Simulation summary

We ran r²SCAN+rVV10 on Pt₂GeO₆ (space group #12) and found that its electron effective mass is 0.97 m_0.

We ran r²SCAN+rVV10 on CsCaYBr₆ (space group #163) and found that its mean Bader atomic volume of cesium is 40.5 Å^3, its mean Bader atomic volume of calcium is 13.7 Å^3, its mean Bader atomic volume of yttrium is 14.8 Å^3 and its mean Bader atomic volume of bromine is 43.8 Å^3.

We ran r²SCAN on YAu₃Al₂ (space group #65) and found that its real part ε1 of the complex permittivity for 633 nm light is -2.2 and its imaginary permittivity ε″ at 633 nm is 14.

We ran r²SCAN shifted to the HSE06 gap on CsH3As4O12 (space group P1) and found that its 589 nm refractive index along an indicatrix axis inclined at 35° to a is 1.67, its refractive index at 589 nm at 18° to the c axis is 1.69 and its refractive index at 589 nm for light polarized at 40° to b is 1.71.

We ran r²SCAN+rVV10 on C8H10CuN4O6 (space group P-1) and found that its copper electric field gradient (Vzz) is -13.9 ×10²¹ V/m², its quadrupole asymmetry parameter for copper is 0.37, its magnitude of CQ(Cu) is 74.1 MHz and its highest nuclear quadrupole resonance frequency of copper is 37.9 MHz.

We ran r²SCAN on NaVP2S6 (space group Fdd2) and found that its net spin moment is 0.20 μB per atom.

We ran r²SCAN on SrCu(OH)₄·H₂O (space group #13) and found that its K/μ is 2.24, its longitudinal acoustic velocity is 4.64 km/s, its shear-wave speed cs is 2.46 km/s, its average sound speed v_avg is 2.74 km/s, its θ_Debye is 383 K and its minimum lattice thermal conductivity is 1.2 W m-1 K-1.

When La3Pd3Pt (space group Imm2) is calculated with r²SCAN, the small-sphere absorption in water over the 400–700 nm range is 15 μm²/μm³ and the small-sphere absorption in water over the 700–1350 nm range is 7.3 μm²/μm³.

When La₂FeGeO₆ (space group #2) is calculated with r²SCAN+U, the hole effective mass at 8° from [1−1−1] is 4.5 m_0 and the hole effective mass at 7° from [1−11] is 4.9 m_0.

When Ir2MoIn (space group P4/mmm) is calculated with r²SCAN, the ε2 at 3 eV excluding the intraband (Drude) term is 18 and the ε2 at 5 eV excluding the intraband (Drude) term is 11.

We ran r²SCAN+rVV10 shifted to the HSE06 gap on C3H7CdCl2NO2 (space group Pna21) and found that its real part of the refractive index for E ∥ a at 589 nm is 1.78, its b-axis refractive index at 589 nm is 1.72 and its refractive index along the c axis at 589 nm is 1.70.

We ran r²SCAN+rVV10 on C₄H₁₆Cl₄CuN₂O₂ (space group #15) and found that its N 2p PDOS per atom integrated over occupied states is 3.6, its occupied N 2p band center relative to the valence band maximum is -7.37 eV, its H 1s PDOS per atom integrated over occupied states is 0.5, its occupied H 1s band center relative to the valence band maximum is -6.07 eV, its Cu 3d PDOS per atom integrated over occupied states is 9.3 and its occupied Cu 3d band center relative to the valence band maximum is -1.79 eV.

We ran r²SCAN on Mg2In7 (space group P-31m) and found that its small-sphere absorption in water over the 400–700 nm range is 4.0 μm²/μm³ and its small-sphere absorption in water over the 700–1350 nm range is 1.2 μm²/μm³.

We ran r²SCAN on cubic Laves phase ZrIr₂ and found that its nearest-neighbour spacing d(Ir–Ir) is 2.61 Å and its nearest-neighbour Zr–Ir distance is 3.06 Å.

We ran r²SCAN+rVV10 on YCuSnTe3 (space group Pnma) and found that its average QTAIM charge of Y is 1.81 e, its average QTAIM charge of Cu is 0.12 e, its average QTAIM charge of Sn is 0.83 e and its average QTAIM charge of Te is -0.92 e.

When CdNp4O12 (space group P-1) is calculated with r²SCAN, the atomic volume is 16.4 Å³ per atom.

When Ni₃Ir (space group #44) is calculated with r²SCAN, the real part ε1 of the complex permittivity for 633 nm light is -17 and the imaginary permittivity ε″ at 633 nm is 31.

When MgTaVO₆ (space group #102) is calculated with r²SCAN + SOC, the valence-band spin splitting is 0.00 meV and the SOC-induced conduction-band spin splitting is 18 meV.

When La₉In₄C (space group #87) is calculated with r²SCAN, the nearest-neighbour La–C distance is 2.58 Å and the nearest-neighbour La–In distance is 3.23 Å.

We ran r²SCAN on Ba2In2Sn2As (space group C2/m) and found that its 44 component of the elastic stiffness tensor in Voigt notation is 16.8 GPa, its 55 component of the elastic stiffness tensor in Voigt notation is 17.7 GPa, its 66 component of the elastic stiffness tensor in Voigt notation is 6.6 GPa, its 15 component of the elastic stiffness tensor in Voigt notation is 17.5 GPa, its 25 component of the elastic stiffness tensor in Voigt notation is -1.9 GPa and its 35 component of the elastic stiffness tensor in Voigt notation is 0.2 GPa.

When InSe3 (space group P1) is calculated with r²SCAN+rVV10, the formation energy per atom is -0.34 eV per atom.

When Ba₆P₂NSe (space group #14) is calculated with r²SCAN+rVV10, the formation energy per atom is -1.22 eV per atom.

We ran r²SCAN on ScRh₆Ir (space group #225) and found that its mean Bader atomic volume of scandium is 8.9 Å^3, its mean Bader atomic volume of rhodium is 14.8 Å^3 and its mean Bader atomic volume of iridium is 15.9 Å^3.

When NpIClF (space group #160) is calculated with r²SCAN+rVV10, the electron effective mass is 49.00 m_0.

When AcURu2 (space group R-3m) is calculated with r²SCAN, the product of resistivity and electron mean free path along the least favourable axis is 43.2 ×10⁻¹⁶ Ω m² and the transport spin polarization Pt is -16 %.

We ran r²SCAN on Hf₃Fe₂In₃ (space group #189) and found that its DOS at EF with SOC is 0.46 per eV per atom.

We ran r²SCAN on LiAmW2O8 (space group P2/c) and found that its nearest-neighbour W–O distance is 1.77 Å, its nearest-neighbour Li–O distance is 2.00 Å and its nearest-neighbour Am–O distance is 2.27 Å.

When LaPdGa₆ (space group #123) is calculated with r²SCAN, the formation energy per atom is -0.58 eV per atom.

We ran r²SCAN+rVV10 on MFM-300(V(IV)) (C₁₆H₆O₁₀V₂) and found that its O 2p PDOS per atom integrated over occupied states is 4.7 and its occupied O 2p band center relative to the valence band maximum is -4.72 eV.

We ran r²SCAN on Nb₃Rh₄Zn (space group #51) and found that its ε2 at 3 eV excluding the intraband (Drude) term is 22 and its ε2 at 5 eV excluding the intraband (Drude) term is 13.

We ran r²SCAN on BaAg3Au (space group I4mm) and found that its spectral extent of optical hyperbolicity is 0.00 eV and its avg. Im ε_inter for λ from 800 to 2500 nm is 34.

When Ce₂PuO₄Te (space group #123) is calculated with r²SCAN+U, the cerium site moment is 0.79 μB, the plutonium site moment is 3.95 μB and the oxygen site moment is -0.03 μB.